DFT results

Calculations on a surface Co atom (bonded to H and 9 Co, and to S of the adsorbate; 0.1 Å above the adsorbate-free surface's top heavy atom) beside reacted BuSH (split into C4H9S (on Co) and H (on Co)) on bare Co(0001) (coverage 1.19 per nm²) with PBEsol ΔSCF on r2SCAN+rVV10 geometries (remark: its lab check passed, but had no case like this; other products may be lower; about the mean of a spin-split line) yield a core-level Co 2p3/2 binding-energy shift (relative to the substrate's own line) of -0.13 eV.